Computed values

Compound; Space group; Case; Functional; Remark; Lowest optical phonon frequency at Γ (imaginary shown as negative) [cm^-1]
AgTlO2; R-3m; -; SevenNet-0 (machine-learned potential); -; 60.72
carbon oxysulfide (COS); R3m; at 1 GPa; LDA; -; 137.7
SrMg5; P6/mmm; -; HSE12s; -; 69.55
MgHgMn2Te4; R3m; -; MACE-MPA-0+D3(BJ) (machine-learned potential); not the ground state; 20.78
Ti2CuAl4; R-3m; -; SevenNet-0 (machine-learned potential); doubtful: it relaxed to a cell whose proportions differ from the given one's by over 8%; 70.38
MoRu2Zn; Fm-3m; -; vdW-DF3-opt1; -; 143.1
ErIrSi3; I4mm; -; PET-OMat-S (machine-learned potential); -; 89.15
Mg3La2LuN3O3; C2/m; -; SevenNet-0 (machine-learned potential); -; -218.6